Within r2SCAN+rVV10, monoclinic Cd2Be3Se5 (C2) is found to have a calculated band gap of 2.65 eV.

CrWO6 (P21/c) was studied in HSE, where its calculated band gap equals 3.40 eV.

monoclinic K3Er2RhS6 (C2/m) was studied in HSE (remark: 4f levels left out), where its calculated band gap equals 2.82 eV.

cubic Rb3Ga5As14 (P23) was studied in HSE, where its calculated band gap equals 0.77 eV.